Computed values

At the r2SCAN level, PdSn2 (Fm-3m) shows a density of 8.39 g/cm³, an energy above competing phases of -2 meV/atom, a cohesive energy of 3.88 eV/atom and a states at Fermi level of 0.35 per eV per atom. According to r²SCAN+U, orthorhombic Ge₂VO₆ (Pmn2₁) has a density of 5.69 g/cm³ and an energy above competing phases of 7 meV/atom. At the r2SCAN level, KZnAs (P-6m2) shows a density of 3.77 g/cm³, an energy above competing phases of 9 meV/atom and a cohesive energy of 2.33 eV/atom. According to r²SCAN+rVV10, tetragonal cesium selenide (P4/nmm) has a density of 4.34 g/cm³, an energy above competing phases of 41 meV/atom and a cohesive energy of 2.70 eV/atom. In experiments on Cs2Se (phase not stated), the density is 4.39 g/cm³ (pycnometric) and the cohesive energy is 2.85 eV per atom (heats of formation).